First-principles data

gaseous Rh(allyl)2, name: bis(allyl)rhodium by ωB97M-V//ωB97X-D3(BJ) -> Rh 4d character of the added electron's orbital in the geometry-optimised anion 82 %, Rh 5s character of the added electron's orbital in the geometry-optimised anion 8 %, C 2p character of the added electron's orbital in the geometry-optimised anion 8 %, rms radius of the added electron's orbital at the anion equilibrium geometry 1.3 Å
gaseous Rh(thd)(CO)2, name: dicarbonyl(2,2,6,6-tetramethyl-3,5-heptanedionato)rhodium by ωB97M-V//ωB97X-D3(BJ) -> Rh 4d character of the added electron's orbital in the geometry-optimised anion 38 %, C 2p character of the added electron's orbital in the geometry-optimised anion 26 %, O 2p character of the added electron's orbital in the geometry-optimised anion 15 %, C 2s character of the added electron's orbital in the geometry-optimised anion 13 %, residual weight of the relaxed anion's extra-electron orbital after projecting out the occupied free-atom shells 6 %, rms radius of the added electron's orbital at the anion equilibrium geometry 2.0 Å
gaseous RhCl2, name: rhodium dichloride by ωB97M-V//ωB97X-D3(BJ) -> Rh 4d character of the added electron's orbital in the geometry-optimised anion 60 %, Rh 5s character of the added electron's orbital in the geometry-optimised anion 27 %, Cl 3p character of the added electron's orbital in the geometry-optimised anion 11 %, rms radius of the added electron's orbital at the anion equilibrium geometry 1.5 Å
gaseous Rh(C5Me5)(CO), name: carbonyl(pentamethylcyclopentadienyl)rhodium by ωB97M-V//ωB97X-D3(BJ) -> Rh 4d character of the added electron's orbital in the geometry-optimised anion 40 %, C 2p character of the added electron's orbital in the geometry-optimised anion 32 %, Rh 5s character of the added electron's orbital in the geometry-optimised anion 18 %, rms radius of the added electron's orbital at the anion equilibrium geometry 2.0 Å
gaseous RhI, name: rhodium monoiodide by ωB97M-V//ωB97X-D3(BJ) -> Rh 4d character of the added electron's orbital in the geometry-optimised anion 62 %, Rh 5s character of the added electron's orbital in the geometry-optimised anion 32 %, I 5p character of the added electron's orbital in the geometry-optimised anion 4 %, rms radius of the added electron's orbital at the anion equilibrium geometry 1.6 Å
gaseous RhCp(CO)(PF3), name: carbonyl(cyclopentadienyl)(trifluorophosphine)rhodium by ωB97M-V//ωB97X-D3(BJ) -> Rh 4d character of the added electron's orbital in the geometry-optimised anion 36 %, C 2p character of the added electron's orbital in the geometry-optimised anion 33 %, P 3s character of the added electron's orbital in the geometry-optimised anion 9 %, C 2s character of the added electron's orbital in the geometry-optimised anion 6 %, O 2p character of the added electron's orbital in the geometry-optimised anion 4 %, residual weight of the relaxed anion's extra-electron orbital after projecting out the occupied free-atom shells 6 %
gaseous RhF3, name: rhodium trifluoride by ωB97M-V//ωB97X-D3(BJ) (remark: a ground state's spin is unsure) -> Rh 4d character of the added electron's orbital in the geometry-optimised anion 75 %, F 2p character of the added electron's orbital in the geometry-optimised anion 21 %, rms radius of the added electron's orbital at the anion equilibrium geometry 1.2 Å
gaseous Rh(EtCp)(C2H4)2, name: (ethylcyclopentadienyl)bis(ethylene)rhodium by ωB97M-V//ωB97X-D3(BJ) (remark: the ion is at best metastable) -> Rh 4d character of the added electron's orbital in the geometry-optimised anion 47 %, C 2p character of the added electron's orbital in the geometry-optimised anion 46 %, rms radius of the added electron's orbital at the anion equilibrium geometry 2.1 Å
gaseous RhCp(CO)(PMe3), name: carbonyl(cyclopentadienyl)(trimethylphosphine)rhodium by ωB97M-V//ωB97X-D3(BJ) (remark: the ion is at best metastable) -> Rh 4d character of the added electron's orbital in the geometry-optimised anion 37 %, C 2p character of the added electron's orbital in the geometry-optimised anion 30 %, P 3p character of the added electron's orbital in the geometry-optimised anion 8 %, C 2s character of the added electron's orbital in the geometry-optimised anion 5 %, P 3s character of the added electron's orbital in the geometry-optimised anion 5 %, O 2p character of the added electron's orbital in the geometry-optimised anion 5 %